DFT results

half-monolayer (2×1) phase of O in triply coordinated sites on W(110), surface W atom (bonded to O and 10 W, and to Zn of the adsorbate; 1.2 Å below the adsorbate-free surface's top heavy atom; one of 2 alike) beside the adsorbed product of the step ZnEt2 → ZnEt* + Et*, areal coverage of 0.88 per square nanometer
functional: r2SCAN on r2SCAN+rVV10 geometries
remark: the product may have lower forms
Bader charge of W (ground state): 0.33 e
Bader charge of W (with the core hole, counting its charge): -0.24 e
range of the initial-state W 4f7/2 shifts over the like atoms (highest less lowest): 0.09 eV